crystal  symmetry  method  result
FeCu<sub>3</sub>Zn<sub>4</sub>  P4/mmm  r2SCAN  Fe 3d projected DOS at the Fermi level (states/eV per Fe atom) 0.75; Cu 3d projected DOS at the Fermi level (states/eV per Cu atom) 0.070; Zn 3d projected DOS at the Fermi level (states/eV per Zn atom) 0.008
Y<sub>3</sub>Co<sub>2</sub>Si<sub>7</sub>  Cmmm  r2SCAN  Y 4d projected DOS at the Fermi level (states/eV per Y atom) 0.50; Co 3d projected DOS at the Fermi level (states/eV per Co atom) 0.76; Si 3p projected DOS at the Fermi level (states/eV per Si atom) 0.26
Ba<sub>6</sub>Bi<sub>2</sub>ON  Fm-3m  r2SCAN+rVV10  Ba 5d projected DOS at the Fermi level (states/eV per Ba atom) 0.52; Bi 6s projected DOS at the Fermi level (states/eV per Bi atom) 0.009; Bi 6p projected DOS at the Fermi level (states/eV per Bi atom) 0.053; O 2p projected DOS at the Fermi level (states/eV per O atom) 0.009; N 2p projected DOS at the Fermi level (states/eV per N atom) 0.011
Zn<sub>5</sub>In  Cmmm  r2SCAN  Zn 3d projected DOS at the Fermi level (states/eV per Zn atom) 0.009; In 5s projected DOS at the Fermi level (states/eV per In atom) 0.088; In 5p projected DOS at the Fermi level (states/eV per In atom) 0.39
Y<sub>6</sub>PdSb<sub>2</sub>  P-62m  r2SCAN+rVV10  Y 4d projected DOS at the Fermi level (states/eV per Y atom) 0.76; Pd 4d projected DOS at the Fermi level (states/eV per Pd atom) 0.12; Sb 5s projected DOS at the Fermi level (states/eV per Sb atom) 0.014; Sb 5p projected DOS at the Fermi level (states/eV per Sb atom) 0.096
Ba2Zn2Si  C2/m  r2SCAN  Ba 5d projected DOS at the Fermi level (states/eV per Ba atom) 0.78; Zn 3d projected DOS at the Fermi level (states/eV per Zn atom) 0.008; Si 3p projected DOS at the Fermi level (states/eV per Si atom) 0.41
ZrNi<sub>4</sub>Al<sub>8</sub>  I4/mmm  r2SCAN  Zr 4d projected DOS at the Fermi level (states/eV per Zr atom) 1.48; Ni 3d projected DOS at the Fermi level (states/eV per Ni atom) 0.52; Al 3p projected DOS at the Fermi level (states/eV per Al atom) 0.21
Ta<sub>6</sub>Mo<sub>3</sub>Ir  P2<sub>1</sub>/m  r2SCAN  Ta 5d projected DOS at the Fermi level (states/eV per Ta atom) 0.42; Mo 4d projected DOS at the Fermi level (states/eV per Mo atom) 0.47; Ir 5d projected DOS at the Fermi level (states/eV per Ir atom) 0.29
V<sub>12</sub>RhGa<sub>3</sub>  Pmmm  r2SCAN  V 3d projected DOS at the Fermi level (states/eV per V atom) 1.19; Rh 4d projected DOS at the Fermi level (states/eV per Rh atom) 0.25; Ga 4s projected DOS at the Fermi level (states/eV per Ga atom) 0.020; Ga 4p projected DOS at the Fermi level (states/eV per Ga atom) 0.20
TaCoPd  C2/m  r2SCAN  Ta 5d projected DOS at the Fermi level (states/eV per Ta atom) 0.39; Co 3d projected DOS at the Fermi level (states/eV per Co atom) 0.25; Pd 4d projected DOS at the Fermi level (states/eV per Pd atom) 0.10
LaSc4In5  P4/mmm  r2SCAN  La 5d projected DOS at the Fermi level (states/eV per La atom) 0.78; La 4f projected DOS at the Fermi level (states/eV per La atom) 0.13; Sc 3d projected DOS at the Fermi level (states/eV per Sc atom) 0.79; In 5s projected DOS at the Fermi level (states/eV per In atom) 0.041; In 5p projected DOS at the Fermi level (states/eV per In atom) 0.18
Ti<sub>4</sub>W<sub>2</sub>In<sub>3</sub>C<sub>3</sub>  C2/c  r2SCAN  Ti 3d projected DOS at the Fermi level (states/eV per Ti atom) 0.66; W 5d projected DOS at the Fermi level (states/eV per W atom) 0.57; In 5s projected DOS at the Fermi level (states/eV per In atom) 0.010; In 5p projected DOS at the Fermi level (states/eV per In atom) 0.13; C 2p projected DOS at the Fermi level (states/eV per C atom) 0.048
Sr<sub>2</sub>Pt<sub>2</sub>Sn<sub>3</sub>  C2/m  r2SCAN  Sr 4d projected DOS at the Fermi level (states/eV per Sr atom) 0.49; Pt 5d projected DOS at the Fermi level (states/eV per Pt atom) 0.22; Sn 5s projected DOS at the Fermi level (states/eV per Sn atom) 0.054; Sn 5p projected DOS at the Fermi level (states/eV per Sn atom) 0.41
HfCo<sub>6</sub>As<sub>4</sub>  P-6m2  r2SCAN  Hf 5d projected DOS at the Fermi level (states/eV per Hf atom) 0.29; Co 3d projected DOS at the Fermi level (states/eV per Co atom) 0.41; As 4s projected DOS at the Fermi level (states/eV per As atom) 0.026; As 4p projected DOS at the Fermi level (states/eV per As atom) 0.14
Gd2Cu2Cd  P4/mbm  r2SCAN  Gd 5d projected DOS at the Fermi level (states/eV per Gd atom) 1.13; Gd 4f projected DOS at the Fermi level (states/eV per Gd atom) 0.050; Cu 3d projected DOS at the Fermi level (states/eV per Cu atom) 0.088; Cd 4d projected DOS at the Fermi level (states/eV per Cd atom) 0.011
CoAl3  C2/m  r2SCAN  Co 3d projected DOS at the Fermi level (states/eV per Co atom) 0.42; Al 3p projected DOS at the Fermi level (states/eV per Al atom) 0.14
Ba3CaPd2  C2/m  r2SCAN+rVV10  Ba 5d projected DOS at the Fermi level (states/eV per Ba atom) 0.48; Ca 3d projected DOS at the Fermi level (states/eV per Ca atom) 0.21; Pd 4d projected DOS at the Fermi level (states/eV per Pd atom) 0.031
VFe<sub>2</sub>Pt<sub>6</sub>  Fmmm  r2SCAN  V 3d projected DOS at the Fermi level (states/eV per V atom) 0.71; Fe 3d projected DOS at the Fermi level (states/eV per Fe atom) 0.80; Pt 5d projected DOS at the Fermi level (states/eV per Pt atom) 0.34
Fe<sub>2</sub>CoAuN  P4/mmm  r2SCAN  Fe 3d projected DOS at the Fermi level (states/eV per Fe atom) 1.10; Co 3d projected DOS at the Fermi level (states/eV per Co atom) 0.74; Au 5d projected DOS at the Fermi level (states/eV per Au atom) 0.11; N 2p projected DOS at the Fermi level (states/eV per N atom) 0.13
IrPt4Zn5  P4/mmm  r2SCAN  Ir 5d projected DOS at the Fermi level (states/eV per Ir atom) 0.86; Pt 5d projected DOS at the Fermi level (states/eV per Pt atom) 0.18; Zn 3d projected DOS at the Fermi level (states/eV per Zn atom) 0.012
LaPdAl<sub>2</sub>  Cmcm  r2SCAN  La 5d projected DOS at the Fermi level (states/eV per La atom) 0.80; La 4f projected DOS at the Fermi level (states/eV per La atom) 0.061; Pd 4d projected DOS at the Fermi level (states/eV per Pd atom) 0.13; Al 3p projected DOS at the Fermi level (states/eV per Al atom) 0.35
LaAg<sub>2</sub>Al<sub>5</sub>  Immm  r2SCAN  La 5d projected DOS at the Fermi level (states/eV per La atom) 0.63; La 4f projected DOS at the Fermi level (states/eV per La atom) 0.13; Ag 4d projected DOS at the Fermi level (states/eV per Ag atom) 0.062; Al 3p projected DOS at the Fermi level (states/eV per Al atom) 0.22
Sc<sub>12</sub>Ni<sub>6</sub>Au  Im-3  r2SCAN  Sc 3d projected DOS at the Fermi level (states/eV per Sc atom) 0.99; Ni 3d projected DOS at the Fermi level (states/eV per Ni atom) 0.32; Au 5d projected DOS at the Fermi level (states/eV per Au atom) 0.028
Ti<sub>3</sub>TaIr<sub>12</sub>  P4/mmm  r2SCAN  Ti 3d projected DOS at the Fermi level (states/eV per Ti atom) 0.28; Ta 5d projected DOS at the Fermi level (states/eV per Ta atom) 0.20; Ir 5d projected DOS at the Fermi level (states/eV per Ir atom) 0.55
Zr<sub>6</sub>CoSn<sub>2</sub>  P-62m  r2SCAN  Zr 4d projected DOS at the Fermi level (states/eV per Zr atom) 1.00; Co 3d projected DOS at the Fermi level (states/eV per Co atom) 0.75; Sn 5s projected DOS at the Fermi level (states/eV per Sn atom) 0.010; Sn 5p projected DOS at the Fermi level (states/eV per Sn atom) 0.22
Ag<sub>3</sub>Ni<sub>3</sub>TeO<sub>8</sub>  C2/m  r2SCAN+U  Ag 4d projected DOS at the Fermi level (states/eV per Ag atom) 0.19; Ni 3d projected DOS at the Fermi level (states/eV per Ni atom) 0.22; Te 5s projected DOS at the Fermi level (states/eV per Te atom) 0.00; Te 5p projected DOS at the Fermi level (states/eV per Te atom) 0.002; O 2p projected DOS at the Fermi level (states/eV per O atom) 0.23
Y<sub>3</sub>Zn  Cmcm  r2SCAN  Y 4d projected DOS at the Fermi level (states/eV per Y atom) 0.83; Zn 3d projected DOS at the Fermi level (states/eV per Zn atom) 0.011
Mg<sub>5</sub>NiAu<sub>4</sub>  P4/mmm  r2SCAN  Ni 3d projected DOS at the Fermi level (states/eV per Ni atom) 0.65; Au 5d projected DOS at the Fermi level (states/eV per Au atom) 0.046
RbCu4Cl7  Pmn21  r2SCAN+U+rVV10  Cu 3d projected DOS at the Fermi level (states/eV per Cu atom) 0.25; Cl 3p projected DOS at the Fermi level (states/eV per Cl atom) 0.082
CaAu<sub>3</sub>Sb<sub>2</sub>  Immm  r2SCAN  Ca 3d projected DOS at the Fermi level (states/eV per Ca atom) 0.19; Au 5d projected DOS at the Fermi level (states/eV per Au atom) 0.074; Sb 5s projected DOS at the Fermi level (states/eV per Sb atom) 0.031; Sb 5p projected DOS at the Fermi level (states/eV per Sb atom) 0.39
TaCo<sub>4</sub>B<sub>2</sub>  Cmmm  r2SCAN  Ta 5d projected DOS at the Fermi level (states/eV per Ta atom) 0.38; Co 3d projected DOS at the Fermi level (states/eV per Co atom) 0.67; B 2p projected DOS at the Fermi level (states/eV per B atom) 0.12
Tl<sub>3</sub>MnSn<sub>2</sub>Te<sub>6</sub>  C2/m  r2SCAN+rVV10  Tl 6s projected DOS at the Fermi level (states/eV per Tl atom) 0.16; Tl 6p projected DOS at the Fermi level (states/eV per Tl atom) 0.18; Mn 3d projected DOS at the Fermi level (states/eV per Mn atom) 0.41; Sn 5s projected DOS at the Fermi level (states/eV per Sn atom) 0.44; Sn 5p projected DOS at the Fermi level (states/eV per Sn atom) 0.066; Te 5s projected DOS at the Fermi level (states/eV per Te atom) 0.013